DFT results

Calculations on an unsupported 8-cation-layer (101) slab cleaved from ferroelectric o-HfO2 (Pca21) (polar axis c, with 1 × (O²⁻ added on the positive face and O²⁻ taken off on the negative face) per 36 Å² cell) with one-shot HSE06 on r2SCAN+rVV10 orbitals and geometries (remark: this method missed its lab check; the k-mesh can miss a band edge) yield a bulk-referenced IP on the positive side of the polarization of 7.53 eV and an IP (bulk VBM, P⁻ surface) of 6.22 eV. Calculations on an isolated [100] nanowire with a diameter of 0.62 nm, made of tetragonal TaAs (No. 109) (6 atoms per unit cell, composition Ta3As3, T = 300 K, transport along the wire axis) with PBEsol on rescaled r2SCAN geometries (remark: not checked against measurements) yield a ballistic conductance Gb of 5.00 G₀, a specific ballistic conductance Gb/A of 1.29 ×10¹⁵ S/m², a bulk-normalized ballistic conductance per area of 31.9 and a bulk-normalized conductivity (CRTA, same τ as bulk) of 32.3. Calculations on an N atom (bonded to 2 H and C, and to Cu of the surface) of intact adsorbed BuNH2 on bare Cu(111) (coverage 1.14 per nm²) with r2SCAN ΔSCF on r2SCAN+rVV10 geometries (remark: not checked against measurements) yield a core-level N 1s binding-energy shift (relative to N bonded to 2 H and C in gaseous BuNH2, after adding the adsorbate-free surface's work function) of -0.13 eV, an initial-state part of the N 1s shift (relative to N bonded to 2 H and C in gaseous BuNH2, after adding the adsorbate-free surface's work function) of 2.78 eV and a final-state (screening) part of the N 1s shift (relative to N bonded to 2 H and C in gaseous BuNH2, after adding the adsorbate-free surface's work function) of -2.91 eV. Calculations on a C atom (bonded to H, C and N; one of 2 alike) of intact adsorbed 1,3-dimethylimidazol-2-ylidene on Mo(110)-(2×1)-O (θ = 1/2, 3-fold hollow sites) (θ = 0.89 nm⁻²) with PBEsol ΔSCF on r2SCAN+rVV10 geometries (remark: not checked against measurements) yield a core-level C 1s binding-energy shift (relative to C bonded to H, C and N in gaseous IMe, after adding the adsorbate-free surface's work function) of -0.01 eV. With ωB97M-V//PBE0-D3(BJ), we obtain for the gas-phase reaction MoF5Cl → MoF5 + Cl a DH_298 (bond dissociation enthalpy) of 180.5 kJ mol⁻¹, a ΔGr at 298 K and 1 bar of 135 kJ mol⁻¹, a ΔGr at 500 K and 1 bar of 104 kJ mol⁻¹ and a ΔGr at 700 K and 1 bar of 74 kJ mol⁻¹. Calculations on ZnO:Sr (33.3 cat%), layered hexagonal structure with the layers fixed flat (0 GPa, Zn32Sr16O48 quasirandom supercell, single configuration) with DFT (PBEsol) (remark: not checked against measurements) yield a lattice constant a of 3.629 Å and a unit-cell parameter c of 4.896 Å. Calculations on the reaction O-SiMe3* + InMe3 → O-InMe2* + SiMe4 (inhibitor's displacement; following O-H* + SiMe3(NMe2) → O-SiMe3* + HNMe2; the grafted Si is bonded to one O of the surface) on α-cristobalite SiO2(101) with 4.9 single silanols per nm² (1.63 nm² cell) with r2SCAN+rVV10 yield a change in activation energy on including ZPE, with the adsorbed state as the initial state of -0.03 eV, a zero-point correction to ETS, with the separated reactants as the zero of energy of -0.01 eV, a change in zero-point energy on adsorption, before reaction of 0.01 eV and a difference in zero-point energy between the separated products and the separated reactants (products minus reactants) of 0.02 eV. Calculations on gaseous TaCl3(NMe2) (name: trichloro(dimethylamido)tantalum) with binary-encounter-Bethe (BEB) theory on Hartree-Fock orbitals with an ωB97M-V threshold (remark: not checked against measurements; Hartree-Fock's electronic state may differ from DFT's) yield a total electron impact ionisation cross-section at 50 eV of 19.3 Å², a total electron impact ionisation cross-section at 70 eV of 20.5 Å², a total electron impact ionisation cross-section at 100 eV of 19.9 Å², a total electron impact ionisation cross-section at 200 eV of 15.7 Å², a total electron impact ionisation cross-section at 500 eV of 9.17 Å² and a total electron impact ionisation cross-section at 1000 eV of 5.54 Å². Calculations on the pre-reaction complex of the gas-phase oxidative addition IrCl3 + SiH4 → IrH(SiH3)Cl3 (triplet electronic state) with ωB97X-D3(BJ) yield an entropy minus the summed entropies of the isolated reactants, all at 1 bar and 298 K of -104.5 J/(mol K), a sum of Hirshfeld charges on the atoms of the first reactant of 0.05 e and a summed atomic spin populations Σρ_spin of the reactant 1 fragment of 2.00. With r2SCAN meta-GGA, we obtain for B on Ga's site next to a vacancy of Ga in wurtzite GaN (P63mc) (charge -3, C1 symmetry, further mode above the host's phonon bands: the highest of 2, largest on an N with 3 Ga as neighbours) (remark: the defect has a further local mode, which wasn't calculated; further local modes may be missing) an ω_harm of 804 1/cm. Calculations on a C atom (bonded to 3 H and C) of intact adsorbed Pt(MeCp)Me3 on bare Ru(0001) slab (θ = 0.99 nm⁻²) with PBEsol ΔSCF on r2SCAN+rVV10 geometries (remark: its lab check passed, but had no case like this; partly dissociated, with a bond stretched by over 18%; at best metastable, as a reacted form is lower) yield a C 1s core-level binding energy (CLBE, Fermi-level reference, aligned to one measured peak) of 284.91 eV. With r2SCAN+rVV10, we obtain for Hf0.5Zr0.5O2 with the monoclinic P21/c structure, Ba acceptors on 6.25% of the cation sublattice, O-site vacancies (3.12%) providing charge compensation (0 GPa, Hf15Zr15Ba2O62 quasirandom supercell, single configuration) a Born effective charge Z* of Ba (average) of 2.88 e, a Born effective charge Z* of Hf (average) of 5.15 e, a Born effective charge Z* of Zr (average) of 5.20 e and a Born effective charge Z* of O (average) of -2.60 e. Calculations on the gas-phase ion-pair formation e⁻ + Si(CF3)3 → Si(CF3)2⁺ (rearranged) + CF3⁻ + e⁻ with ωB97M-V//ωB97X-D3(BJ) (remark: not checked against measurements) yield an Eth (thermochemical, 0 K) of 8.28 eV. Calculations on AlH3(NMe3) adsorbed on bare Rh(111) (intact molecule, surface coverage 1.01 nm^-2) with r2SCAN+rVV10 (remark: partly dissociated, with a bond stretched by over 18%) yield a Q_Bader(adsorbate), net of 1.24 e and a work function change upon adsorption of -2.54 eV. With ωB97M-V//ωB97X-D3(BJ), we obtain for BH2(CO)⁺ → BH(CO)⁺ + H (gas phase) (remark: not checked against measurements) a dissociation energy at 0 K of 4.44 eV. With r2SCAN meta-GGA, we obtain for an O atom (bonded to 1 Ga and 3 Zn at 1.83 to 2.12 Å) in amorphous phase of In-Ga-Zn-O with 1:1:4 cation stoichiometry (pristine structure from quench run 2) (remark: such values missed their lab check; a learned potential made the glass) a ¹⁷O QCC (C_Q) of -3.19 MHz and an EFG asymmetry parameter η of 0.62. Calculations on the Ga–O bond-breaking reaction between OH⁻ and Ga(OH)2(H2O)-OSi(OH)3 (gallium silicate in the cluster approximation) under aqueous conditions (reactants plus 3 explicit H2O, etchant conc. 1 M, hydrolysis route) with LC-ωPBE-D3(BJ)/SMD//B3LYP-D4 (remark: this method missed its lab check; the metal has fewer neighbors than in many solids, so may react far more easily than its film; the metal may hold too few waters; ωB97M-V's barriers on metals are below measured ones; forms with a further bridge, which can be much lower, were left out) yield an activation free energy at 25 °C (largest rise from the reactants or any earlier minimum) of 63.5 kJ mol⁻¹ and a common logarithm of the transition-state theory (TST) rate per bond per second in 1 molar etchant at 25 °C of 1.7. Calculations on substitutional Mg in cubic diamond (C) (q = +1, 2S = 3, no scattering by free electrons or holes) with HSE06 (partly with r2SCAN force constants) + T-matrix and Boltzmann transport (remark: the same calculation in r2SCAN missed its lab check on dopants that give free carriers; leaves out scattering by the defect's spin or reorientation; rough, as it's largely extrapolated to long waves; from a small supercell, whose images affect the defect strongly) yield a κ_lat(300 K) at a defect concentration of 1×10²¹ cm⁻³ of 203 W/m-K. With r2SCAN-D4/SMD//B3LYP-D4 with 12 explicit outer waters, we obtain for the aqueous equilibrium [MnCl3(H2O)2]⁻ ⇌ [MnCl3(OH)]²⁻ + H2O + H⁺ (remark: the same calculation in ωB97M-V/SMD missed its lab check; the method's mean absolute error on like measurements is 2.6 log units) an acid dissociation exponent at 25 °C of 8.6. With a collision-limit estimate on ωB97M-V//PBE0-D3(BJ) with Lindemann falloff, we obtain for the gas-phase reaction Hdmpd → CH3C(CH3)CHCCH2 + CH3 (Hdmpd: 2,4-dimethyl-1,3-pentadiene, dmpd: 2,4-dimethylpentadienyl) (remark: not checked against measurements) a log₁₀ kub (s⁻¹), upper bound at T = 300 °C and p(N2) = 100 Pa of -13.7. With r2SCAN+rVV10//rev-vdW-DF2, we obtain for the elementary step CHCHCHCCHO* + O* → CCHCHCCHO* + OH* on Ir(111) (remark: not checked against measurements) a ΔrE for separately adsorbed species of 0.21 eV. With RPBE at r2SCAN's lattice, we obtain for the O self-interstitial in bixbyite In2O3 (charge +2, C1 symmetry, local vibrational mode: the highest of 2) (remark: its lab check passed, but had no case like this) an ω_harm of 863 1/cm. With ωB97M-V/SMD//B3LYP-D4, we obtain for the second intermediate in the aqueous cleavage of the Si-Si bond of SiH2(OH)-SiH(SiH3)2 (a cluster model of silicon) by HF2⁻ (3 further explicit waters, etchant at 1 mol/L, associative path; at this point: with the bond broken and a new group on the center) an IAO charge on the central Si atom of 1.44 e, an IAO atomic charge on the departing Si atom of -0.43 e and a Wiberg bond index of the newly formed Si–F bond of 0.60. Calculations on an O atom (neighbours Ga at 1.83 Å (which has 4 O), Zn at 1.98 Å (4 O), In at 2.18 Å (3 O); 3.72 Å from the defect) at an O vacancy (charge 0; the missing O was bonded to 3 In; nearest metals In at 1.9 Å, In at 2.0 Å, In at 3.0 Å, Zn at 3.3 Å and In at 3.6 Å) in low-density non-crystalline InGaZnO4 (mass density 4.75 g/cm³) with LAK on r2SCAN geometries (remark: such values missed their lab check; a learned potential made the glass) yield a ¹⁷O QCC (C_Q) of 5.13 MHz and an EFG asymmetry parameter η of 0.42.